Al$_{4}$Cu (C2/m, No. 12) by MACE-MPA-0 (machine-learned potential) → shear modulus (Hill average) 19.30 GPa, Young's modulus (Hill average) 53.82 GPa, Poisson's ratio (Hill average) 0.394, longitudinal speed of sound in a polycrystal 5.472 km/s, transverse speed of sound in a polycrystal 2.288 km/s, elastic Debye temperature 309.4 K
SnGe (F-43m) by PET-OMAD-S (machine-learned potential) → shear modulus (Hill average) 25.12 GPa, Young's modulus (Hill average) 64.40 GPa, elastic constant C11 72.19 GPa, elastic constant C12 37.64 GPa, elastic constant C44 32.29 GPa, Poisson's ratio (Hill average) 0.282